Simulation summary

monoclinic Rb₄ZnCdGeSn [Cm, monoclinic], Cm order with 50% unlike pairs
functional: DFT-PBEsol
energy difference ΔE with respect to the Cm arrangement having 100% dissimilar-atom pairs: 2.908 meV/atom